Compound & Symmetry & Functional & Thermal expansion coefficient along the a axis at room temperature [×10⁻⁶ K⁻¹] & Linear thermal expansion coefficient αb at room temperature [×10⁻⁶ K⁻¹] & αc(300 K) [×10⁻⁶ K⁻¹] \\
\hline
tetragonal MgV2O4 & I41/a & r2SCAN+U & 3.8 & 3.8 & 7.9 \\